Calculated properties

## CaLaO(BO$_{3}$) (space group Pnma), 300 K
r2SCAN results
median MFP of heat-carrying phonons: 9.3 nm
median heat-carrier lifetime: 3.1 ps

## CuCrF$_{6}$ (space group R-3), 300 K
r2SCAN+U results
median MFP of heat-carrying phonons: 30 nm
median speed of heat-carrying phonons: 3.6 km s⁻¹
median heat-carrier lifetime: 7.5 ps

## CsInP$_{2}$O$_{7}$ (space group P2$_{1}$/c), 300 K
r2SCAN results
median MFP of heat-carrying phonons: 3.1 nm
median heat-carrier lifetime: 2.4 ps

## La$_{3}$In$_{5}$O$_{12}$ (space group Ia-3d), 300 K
r2SCAN results
median MFP of heat-carrying phonons: 100 nm
median speed of heat-carrying phonons: 2.7 km s⁻¹
median heat-carrier lifetime: 36 ps

## CaSe2O5 (space group Pbcn), at 300 K
r2SCAN results
median MFP of heat-carrying phonons: 3.9 nm

## MgMo$_{2}$O$_{7}$ (space group P2$_{1}$/c), 300 K
r2SCAN results
median MFP of heat-carrying phonons: 5.1 nm
median heat-carrier lifetime: 2.9 ps

## PbFeGe$_{3}$O$_{7}$(OH)$_{2}$·H$_{2}$O (space group P2$_{1}$/m), 300 K
r2SCAN+U results
median MFP of heat-carrying phonons: 21 nm
median heat-carrier lifetime: 8.8 ps

## SrHf$_{4}$(AsO$_{4}$)$_{6}$ (space group R-3), 300 K
r2SCAN results
median MFP of heat-carrying phonons: 4.3 nm
median speed of heat-carrying phonons: 1.9 km s⁻¹
median heat-carrier lifetime: 2.3 ps

## CuP$_{2}$O$_{6}$ (space group C2/c), 300 K
r2SCAN results
median MFP of heat-carrying phonons: 3.5 nm
median heat-carrier lifetime: 2.1 ps

## VSbO$_{5}$ (space group C2/c), 300 K
r2SCAN results
median MFP of heat-carrying phonons: 15 nm
median speed of heat-carrying phonons: 2.9 km s⁻¹
median heat-carrier lifetime: 5.2 ps

## α-Cu$_{2}$As$_{2}$O$_{7}$, 300 K
r2SCAN results
median MFP of heat-carrying phonons: 11 nm
median heat-carrier lifetime: 4.1 ps

## Ce$_{3}$Au$_{3}$Bi$_{4}$ (space group I-43d), 600 K
r2SCAN+rVV10 results
median MFP of heat-carrying phonons: 26 nm
median speed of heat-carrying phonons: 1.6 km s⁻¹
median heat-carrier lifetime: 15 ps

## Y$_{2}$Mo$_{4}$O$_{15}$ (space group P2$_{1}$/c), 300 K
r2SCAN results
median MFP of heat-carrying phonons: 22 nm
median heat-carrier lifetime: 7.6 ps

## Rb$_{2}$Ni(H$_{2}$P$_{2}$O$_{7}$)$_{2}$·2H$_{2}$O (space group P-1), 300 K
r2SCAN+U results
median MFP of heat-carrying phonons: 9.6 nm
median heat-carrier lifetime: 4.4 ps

## Cu(HSeO$_{3}$)$_{2}$ (space group P2$_{1}$/c), 300 K
r2SCAN+rVV10 results
median MFP of heat-carrying phonons: 14 nm
median heat-carrier lifetime: 6.4 ps

## MgCN$_{2}$ (space group P6$_{3}$/mmc), 300 K
r2SCAN results
median MFP of heat-carrying phonons: 26 nm
median heat-carrier lifetime: 4.6 ps

## SrB$_{2}$O$_{4}$ (space group Pbcn), 300 K
r2SCAN results
median MFP of heat-carrying phonons: 7.5 nm
median heat-carrier lifetime: 2.1 ps

## CsV(SO$_{4}$)$_{2}$ (space group P-3), 300 K
r2SCAN+U results
median MFP of heat-carrying phonons: 5.5 nm
median heat-carrier lifetime: 2.9 ps

## Ca$_{3}$Mo$_{2}$Si$_{3}$O$_{12}$ (space group Ia-3d), 300 K
r2SCAN+U results
median MFP of heat-carrying phonons: 41 nm
median speed of heat-carrying phonons: 3.9 km s⁻¹
median heat-carrier lifetime: 8.6 ps

## Ca3Ga2Si3O12 (space group Ia-3d), at 300 K
r2SCAN results
median MFP of heat-carrying phonons: 59 nm
median speed of heat-carrying phonons: 4.5 km s⁻¹
median heat-carrier lifetime: 13 ps

## LiNd$_{2}$HO$_{3}$ (space group Immm), 300 K
r2SCAN results
median MFP of heat-carrying phonons: 25 nm
median heat-carrier lifetime: 7.2 ps

## Na$_{2}$Ti$_{3}$O$_{7}$ (space group P2$_{1}$/m), 300 K
r2SCAN results
median MFP of heat-carrying phonons: 2.6 nm
median heat-carrier lifetime: 0.93 ps

## Sr$_{2}$RuH$_{6}$ (space group Fm-3m), 300 K
r2SCAN results
median MFP of heat-carrying phonons: 51 nm
median heat-carrier lifetime: 18 ps

## SrAl2O(BO3)2 (space group R-3c), at 300 K
r2SCAN results
median MFP of heat-carrying phonons: 5.2 nm
median heat-carrier lifetime: 2.0 ps

## CaMoN$_{3}$ (space group C2/m), 600 K
r2SCAN results
median MFP of heat-carrying phonons: 9.7 nm
median speed of heat-carrying phonons: 3.4 km s⁻¹
median heat-carrier lifetime: 2.7 ps

## Rb$_{2}$SrP$_{2}$O$_{6}$ (space group C2/m), 300 K
r2SCAN results
median MFP of heat-carrying phonons: 5.9 nm

## NaFeMo2O8 (space group C2/c), at 300 K
r2SCAN+U results
median MFP of heat-carrying phonons: 3.9 nm
median heat-carrier lifetime: 2.1 ps

## CdP2O6 (space group C2/c), at 300 K
r2SCAN results
median MFP of heat-carrying phonons: 10 nm
median heat-carrier lifetime: 4.7 ps

## Cu2(OH)3Cl (space group P21/m), at 300 K
r2SCAN+rVV10 results
median MFP of heat-carrying phonons: 18 nm

## K2CN2 (space group C2/m), at 300 K
r2SCAN results
median MFP of heat-carrying phonons: 7.0 nm
median heat-carrier lifetime: 2.5 ps

## La$_{2}$MgMnO$_{6}$ (space group R-3), 300 K
r2SCAN+U results
median MFP of heat-carrying phonons: 3.2 nm
median speed of heat-carrying phonons: 2.4 km s⁻¹
median heat-carrier lifetime: 1.9 ps

## Li$_{2}$CN$_{2}$ (space group I4/mmm), 600 K
r2SCAN results
median MFP of heat-carrying phonons: 14 nm
median heat-carrier lifetime: 2.9 ps